DFT results

one Mo atom on free-standing graphene with a divacancy whose 4 rim atoms are alternately substituted by N and O, at its deepest site | r²SCAN+rVV10 (remark: a lower state that displaces an atom of the sheet isn't counted) | shortest Mo–N interatomic distance 2.08 Å
gaseous Mo(NtBu)2(NMe2)2⁻, doublet, anion of: bis(tert-butylimido)bis(dimethylamido)molybdenum | ωB97X-D3(BJ) | minimum center–ligand bond length r(Mo–N) 1.767 Å | longest center-to-ligand Mo–N distance 2.035 Å | narrowest N–Mo–N angle 93 deg | largest N–Mo–N bond angle 117 deg
gaseous Mo(NtBu)2Cl2⁻, doublet, anion of: bis(tert-butylimido)dichloromolybdenum | ωB97X-D3(BJ) | minimum center–ligand bond length r(Mo–N) 1.735 Å | longest center-to-ligand Mo–N distance 1.755 Å | distance from the molybdenum centre to a ligand chlorine atom 2.390 Å | ∠Cl–Mo–Cl 95 deg | minimum Cl-Mo-N angle 111 deg | maximum Cl-Mo-N angle 113 deg